First-principles data

compound  symmetry  case  theory  result
CoNi2TeO6  R3  -  SevenNet-l3i5 (machine-learned potential)  cell volume per atom 10.8 Å³ per atom
BiVBr6  -  sheet, +3% uniaxial strain along a shortest lattice vector  r2SCAN  IP 6.55 eV